Computed values

According to r2SCAN, Cu substituting for Ir at the Σ5 (310)[001] symmetric tilt grain boundary in CsCl-type IrAl (one solute atom per 0.85 nm²) (remark: not checked against measurements) has an energy of the solute at its most stable segregation site minus that on a substitutional site in bulk IrAl of -0.44 eV.